{"formula": "HfO2", "sg": "Pca21", "case": "C on O's site next to interstitial H, in its lowest form at each charge", "xc": "hybrid DFT (HSE06)", "remark": "not checked against measurements", "relaxation volume at charge -1, Fermi level at the top of the valence band [Å3]": 7.2, "relaxation volume at charge -1, Fermi level at the bottom of the conduction band [Å3]": 5.8, "biaxial strain coefficient of the formation energy ((001) plane, tensile strain positive) in charge state -1, Fermi energy at the valence-band maximum [meV/%]": -105, "strain sensitivity of the charged-state formation energy at the VBM, q = -1, uniaxial tensile stress along [100], signed per unit tensile strain [meV/%]": -25}
{"formula": "adatom of Mo on free-standing monolayer MoS2 (2H) under 2% biaxial compression", "xc": "rev-vdW-DF2", "remark": "the same atoms are lower as another defect; not checked against measurements", "binding energy of the free neutral atom to the sheet (positive if bound) [eV]": 1.34}
{"formula": "InGaZnO4 in the amorphous state", "case": "In atom (neighbours O at 2.11, 2.14, 2.16, 2.20 and 2.27 Å; nearest metal In at 3.22 Å; 4.95 Å from the defect) at an O vacancy (charge +1; the missing O was bonded to 1 In, 1 Ga and 2 Zn; nearest metals Ga at 1.9 Å, Zn at 2.2 Å, Zn at 2.3 Å, In at 2.4 Å and Zn at 3.3 Å)", "xc": "HSE06 on r2SCAN geometries", "remark": "not checked against measurements; a learned potential made the glass; it may ionize in a larger cell; this method's Ga and In couplings were 30 to 70% too small in two measured radicals; the isotropic part lacks core polarization; this form is never the stable one in HSE06", "isotropic hyperfine constant A_iso of ¹¹⁵In [MHz]": 182, "principal value of A(¹¹⁵In) with the smallest magnitude [MHz]": 179, "second-strongest principal hyperfine coupling to the indium-115 nucleus [MHz]": 179, "largest-magnitude principal value of the ¹¹⁵In hyperfine tensor [MHz]": 188}
{"formula": "cleavage of iodine from surface-bound NiI2, with NiI and I both staying adsorbed, on NiSi2(111) terminated by silicon", "xc": "RPBE//rev-vdW-DF2", "remark": "this method puts whole depositions too far uphill", "reaction energy with each species adsorbed separately [eV]": -0.50}